1. Ca4GeSi in R-3m, at 600 K: DFT-r2SCAN third-order force as a percentage of the second-order force for classical thermal displacements 25, percentage contribution of four-phonon processes to the scattering of heat-carrying phonons 10, wave-like tunneling share of κ$_L$ in percent 12
2. full-Heusler Fe2TiGe in Fm-3m, at 600 K: DFT-r2SCAN frequency below which phonons contribute 50% of κ$_L$ 168 cm-1, frequency below which phonons contribute 90% of κ$_L$ 281 cm-1